Calculated properties

Cr4SiB4 in P-4m2
functional: DFT-PBE
volume per atom: 8.7 Å^3/atom

Mn3Se4 in C2/m
functional: DFT-r2SCAN
ρ: 5.39 g/cc
energy relative to the most stable decomposition products: 22 meV/atom
atomization energy per atom: 3.63 eV per atom
electronic DOS g(EF): 0.30 per eV per atom

Ta3PoI5 in P-1
functional: r2SCAN+rVV10
E_form: -0.40 eV per atom

CeS in Fm-3m
functional: DFT-PBE
calculated bandgap: 0.00 eV
expt.: band gap 0 eV (cubic, metallic, no gap)